Formula	Symmetry	Case	Method	Remark	Result
Ga3AlN4	P-43m, cubic	Mg_Ga	HSE06 hybrid DFT	further charges may be stable	trap level E_t − E_v (−1/0) 0.42 eV; trap depth E_c − E_t (−1/0) 3.21 eV
3C-SiC	F-43m	H on C's site	r2SCAN with HSE06 band edges	further charges may be stable	trap level E_t − E_v (+1/+3) 0.95 eV; trap depth E_c − E_t (+1/+3) 1.28 eV; trap level E_t − E_v (0/+1) 2.09 eV; trap depth E_c − E_t (0/+1) 0.14 eV